monoclinic hafnium tungstate in C2/m | optB86b-vdW | ρ 6.93 g/cm³ | signed distance to the hull of all other phases (positive above) 54 meV atom⁻¹
orthorhombic BaSr2O3 in Immm | r²SCAN+rVV10 | total magnetic moment per atom 0.00 Bohr magnetons per atom
Sr2Sn in Pnma, (210) surface | r2SCAN meta-GGA | surface energy γ 0.62 J/m2
HfTaCO in P21/m, no spin | r2SCAN meta-GGA | ρ 13.70 g/cm³ | crystal binding energy relative to isolated atoms 7.74 eV atom⁻¹ | Fermi-level density of states 0.313 per eV per atom
Pr24Mg7Mo in P4/mmm | r2SCAN meta-GGA (remark: 4f moments left out) | total magnetic moment per atom 0.00 Bohr magnetons per atom
orthorhombic LaCoAl4 in Pmma, compare: mixture | DFT-LDA | band gap calculated within the local density approximation 0.00 eV
monoclinic AgCd2InS4 in Cm | HSE06+D3 | total magnetic moment per atom 0.00 Bohr magnetons per atom
orthorhombic Ga3O3N in Imm2, (1 1 0) surface plane | r2SCAN meta-GGA | surface energy γ 1.42 J/m2
cubic Ti8BC7 in P4332, no spin | r2SCAN meta-GGA | enthalpy of formation -0.90 eV atom⁻¹
hexagonal Ti2IrAl3 in P63/mmc, (10-10) surface plane | r2SCAN meta-GGA | surface energy γ 1.65 J/m2
rhombohedral Ta2Al4C5 in R-3m | r2SCAN meta-GGA | enthalpy of formation -0.35 eV atom⁻¹
monoclinic ordered ZnIn0.0625Al0.9375ON in Cm, no spin | r²SCANh | average volume per atom 11.1 Å³/atom
hexagonal BaPt3In2 in P6/mmm | r2SCAN meta-GGA | enthalpy of formation -0.75 eV atom⁻¹
orthorhombic Sc3Te in Cmcm, (0 1 0) surface plane | the study of adsorption in BEEF-vdW (on RPBE's structures) | BEEF-vdW ensemble spread of the O* binding energy 0.44 eV
hexagonal BaAg3Cd2 in P6/mmm, (11-20) surface plane | r2SCAN meta-GGA | workfunction 3.50 eV
orthorhombic Er2B4C in Immm, (1 0 2) surface plane | r2SCAN meta-GGA | workfunction 3.21 eV
ZnSnP2O7 in P-1 | HSE06 hybrid DFT | enthalpy of formation -2.02 eV atom⁻¹
Ag8Cu8Hg7MnGe8S32 in I-4 | r²SCANh | computed band-gap energy 1.02 eV
orthorhombic BaCdSiSe4 in Ama2 | HSE06 hybrid DFT | average volume per atom 30.1 Å³/atom
beta-strontium orthosilicate, (0 0 1) surface plane | G₀W₀@r²SCAN, with the vacuum from r²SCAN (remark: about 1.2 eV more on a face of like energy) | E_vac − E_CBM (G0W0, most stable face) -1.35 eV | E_vac − E_VBM (G0W0, lowest-energy surface) 6.15 eV
trigonal Cs2RbAs2Cl9 in P-3m1 | r²SCAN+rVV10 | average volume per atom 28.9 Å³/atom
trigonal Sc3SbSe2 in P-3m1 | r2SCAN meta-GGA | average volume per atom 22.0 Å³/atom
monoclinic CaHf15Ge16 in Cm | r2SCAN meta-GGA | ρ 10.93 g/cm³ | signed distance to the hull of all other phases (positive above) 35 meV atom⁻¹ | crystal binding energy relative to isolated atoms 5.65 eV atom⁻¹ | Fermi-level density of states 0.31 per eV per atom
monoclinic Cu2CdSiTe3S in Cm, (1 1 -2) surface plane | r²SCAN+rVV10 | surface energy γ 0.53 J/m2
Li2HfTeO6 in R3 | HSE06 (on a learned potential's structures, which DFT didn't relax again where its forces were small, with any size correction from that potential's own relaxations, and in HSE06's lattice) (remark: here with no correction for the supercell's size) | O vacancy migration barrier for 3D diffusion (HSE06) 1.64 eV
cubic ordered Cd0.25Zn0.75S in P-43m, (3 1 0) surface plane | r2SCAN meta-GGA | surface energy γ 0.72 J/m2
monoclinic AgCdInS3 in Cc | r2SCAN meta-GGA | total magnetic moment per atom 0.00 Bohr magnetons per atom
rhombohedral Mg24Zn7NiTe32 in R3m | r²SCAN+rVV10 | enthalpy of formation -0.87 eV atom⁻¹
cubic zinc nitride, Li_i center | r2SCAN meta-GGA | relaxation volume of one Li interstitial 9.2 Å^3 | Δμ_tot of the cell upon incorporation of a single Li atom 0.00 Bohr magnetons
orthorhombic CdAlAsSe in Pmn21 | r2SCAN meta-GGA | computed band-gap energy 1.64 eV
YZn12 in I4/mmm | r2SCAN meta-GGA | ρ 7.37 g/cm³ | signed distance to the hull of all other phases (positive above) 0 meV atom⁻¹ | crystal binding energy relative to isolated atoms 1.88 eV atom⁻¹ | Fermi-level density of states 0.18 per eV per atom
trigonal MnCo3Ge2 in P-3m1, neutral V_Co center | r2SCAN meta-GGA | total magnetic moment change ΔM upon vacancy formation -1.72 Bohr magnetons